First-principles data

Within r2SCAN+U+rVV10, orthorhombic MoF6 is found to have a net magnetic moment μ of 0.00 μB per atom.
Within DFT-r2SCAN, Cu3Co2Se4 (No. 111) is found to have a net magnetic moment μ of 0.11 μB per atom.